First-principles data

DFT (PBEsol) predicts that ScNb2Si (P4/mmm, no. 123) (at the lattice parameters of ScNb2Al) (remark: without LO-TO splitting) has an ω_max(Γ) of 317 cm⁻¹.
Stillinger-Weber (force field) predicts that Cd2Hg3S3Se2 (Imm2, no. 44) (-2.4% biaxial strain parallel to (001)) (remark: without LO-TO splitting) has an ω_max(Γ) of 358 cm⁻¹.
DFT (r2SCAN) gives MgRhZn (Amm2, no. 38) (+1% biaxial strain parallel to (100)) (remark: without LO-TO splitting) an ω_max(Γ) of 332 cm⁻¹.
PET-MAD-S 1.6+D3(BJ) (machine-learned potential) predicts that RbCN (Pmmn) (remark: without LO-TO splitting) has an ω_max(Γ) of 2107 cm⁻¹.
DFT (r2SCAN) predicts that NaLiCdTiO4 (I-4, no. 82) (+3% biaxial strain parallel to (001)) (remark: without LO-TO splitting) has an ω_max(Γ) of 730 cm⁻¹.
DFT (PBEsol) gives Sc3In2Al2N7 (R-3m, no. 166) (remark: without LO-TO splitting) an ω_max(Γ) of 689 cm⁻¹.
DFT (PBEsol) predicts that lithium orthotantalate (Li3TaO4) (C2/m, no. 12) (remark: without LO-TO splitting) has an ω_max(Γ) of 746 cm⁻¹.
DFT (PBEsol) predicts that ordered Sn0.4Si0.4Ge0.2 (R3m, no. 160) (uniaxial strain ∥ [0001]: -1.6%) (remark: without LO-TO splitting) has an ω_max(Γ) of 398 cm⁻¹.
DFT (r2SCAN) predicts that MnFe2Pb3 (Cmmm, no. 65) (remark: without LO-TO splitting) has an ω_max(Γ) of 221 cm⁻¹.
DFT (PBEsol) gives Ni2CuIn (P4/mmm, no. 123) (remark: without LO-TO splitting) an ω_max(Γ) of 250 cm⁻¹.
DFT (PBEsol) predicts that BaSrCuO2Se (I4/mmm) (+1.5% biaxial strain in the (001) plane, other dimensions held) (remark: without LO-TO splitting) has an ω_max(Γ) of 441 cm⁻¹.
DFT (PBEsol) predicts that In3Al2P3As2 (Imm2, no. 44) (+1% biaxial strain parallel to (001)) (remark: without LO-TO splitting) has an ω_max(Γ) of 399 cm⁻¹.
hybrid DFT (HSE06) predicts that Co2FeAl (Fm-3m) (-3% biaxial strain in the (001) plane) (remark: without LO-TO splitting) has an ω_max(Γ) of 372 cm⁻¹.
MACE-MPA-0 (machine-learned potential) gives VPdGe (P-62m, no. 189) (remark: not the ground state; doubtful: it relaxed to a cell whose proportions differ from the given one's by over 8%; without LO-TO splitting) an ω_max(Γ) of 236 cm⁻¹.
hybrid DFT (HSE06) gives NiGe (Pmmn) (remark: without LO-TO splitting) an ω_max(Γ) of 251 cm⁻¹.
DFT (r2SCAN) predicts that PbSi2CGe2 (P3m1, no. 156) (+1% biaxial strain parallel to (11-20)) (remark: without LO-TO splitting) has an ω_max(Γ) of 723 cm⁻¹.
r²SCAN+rVV10 gives NaSnI3 (Cmc21, no. 36) (remark: without LO-TO splitting) an ω_max(Γ) of 165 cm⁻¹.
DFT (PBEsol) gives Cs2MoOCl5 (I4mm) (remark: without LO-TO splitting) an ω_max(Γ) of 953 cm⁻¹.
DFT (r2SCAN) predicts that CsPbBr3 (R-3c) (+1.5% biaxial strain in the (0001) plane) (remark: without LO-TO splitting) has an ω_max(Γ) of 154 cm⁻¹.
DFT (PBEsol) gives PbGe9 (I-4m2, no. 119) (remark: without LO-TO splitting) an ω_max(Γ) of 271 cm⁻¹.
AM05+SOC gives RuAl2 (I4/mmm, no. 139) (uniaxial strain ∥ [001]: +2.25%) (remark: without LO-TO splitting) an ω_max(Γ) of 440 cm⁻¹.
MACE-MPA-0 (machine-learned potential) predicts that In4AlGaAs4Sb2 (P1, no. 1) (remark: without LO-TO splitting) has an ω_max(Γ) of 323 cm⁻¹.
DFT (r2SCAN) predicts that ordered Cs0.75Rb1.25S (Pm, no. 6) (remark: without LO-TO splitting) has an ω_max(Γ) of 187 cm⁻¹.
DFT (PBEsol) predicts that Ag2Al (Cmc21, no. 36) (remark: without LO-TO splitting) has an ω_max(Γ) of 271 cm⁻¹.